Simulation summary

- Sc3Al2Ga2N7 (R3m): r²SCAN formation energy -1.37 eV/atom
- Ni2Pd6Ta (C2/m, no. 12): GGA-PBEsol formation energy -0.23 eV/atom
- Se2Ta (P21/c, no. 14): rSCAN (remark: doubtful: it includes the strain energy of another functional's geometry) formation energy -0.75 eV/atom
- Au6Ni (R-3m, no. 166): PET-OMat-S (machine-learned potential) formation energy 0.05 eV/atom
- Cu2ZnGeS4 (Aem2): GGA-PBEsol formation energy -0.48 eV/atom
- Au5In (P4/mmm, no. 123): HSE formation energy -0.05 eV/atom
- CSe2Ti6 (C2/m, no. 12): GGA-PBEsol formation energy -0.87 eV/atom
- CrNi5 (Cmmm, no. 65): DFT-LDA (remark: doubtful) formation energy -0.02 eV/atom
- Ga2HfO5 (Cmcm, no. 63): DFT-LDA (remark: doubtful: it includes the strain energy of another functional's geometry) formation energy -2.72 eV/atom
- CZr2 (P-3m1, no. 164): r²SCAN formation energy -0.74 eV/atom
- TiMoNiGa5 (Pmm2): SevenNet-l3i5 (machine-learned potential) formation energy -0.27 eV/atom
- Ba2Ge2OY2 (I4/mmm, no. 139): HSE (remark: doubtful: it includes the strain energy of another functional's geometry) formation energy -1.51 eV/atom
- BaCu2F2S2Sr (P4mm, no. 99): SevenNet-0 (machine-learned potential) formation energy -2.05 eV/atom
- RhAl3 (P63/mmc): GGA-PBEsol formation energy -0.64 eV/atom
- α-Mg2O7P2: r²SCAN formation energy -2.77 eV/atom
- Na2AgAuTe2 (P-6m2): GGA-PBEsol formation energy -0.48 eV/atom